Computed values

Task: estimate the HSEsol result for Zn substituting for Cd in Cd2GeAs4 (Pnma) (1 in 8).
Answer: computed widest DOS gap near the Fermi level EF 0.661 eV and computed electronic gap between occupied and empty levels 0.661 eV

Task: estimate the HSE06 hybrid DFT result for a (10-11)-oriented surface of Ag2Cu3 (R-3m, no. 166) (9.4 Å thick).
Answer: work function φ 4.19 eV

Q: What does PBEsol+DMFT give for Co5W (P-62m, no. 189)?
A: The largest long-lived d-shell local moment in the paramagnetic state is 0.351 μB and the highest instantaneous on-site magnetic moment of the d electrons is 1.501 μB.

Q: What does HSE12 give for CGe3Si4 (Pmm2, no. 25)?
A: The density of states N(E) averaged over approximately EF ± 0.4 eV is 0.020 states/eV per atom.

Task: estimate the r2SCAN meta-GGA result for FrLiPo (P4/nmm, no. 129).
Answer: atomic volume 39.5 Å³ per atom

Q: What does r2SCAN meta-GGA give for a neutral P-on-As antisite in Al6NP4As (Pm) (48-atom cell)?
A: The avg. 1NN radial relaxation around the defect (+ outward, − inward) is -0.056 Å and the maximum displacement of a host atom from its unrelaxed position is 0.063 Å.

Q: What does HSE06 hybrid DFT give for a (100)-oriented surface of AuBi2Sn (Pmmn, no. 59) (5.9 Å thick)?
A: The work function φ is 4.28 eV.

Q: What does mBEEF give for a (001)-oriented surface of Ag6Al (C2/m, no. 12) (18.8 Å thick)?
A: The density of states N(E) averaged over approximately EF ± 0.2 eV is 0.276 states/eV per atom.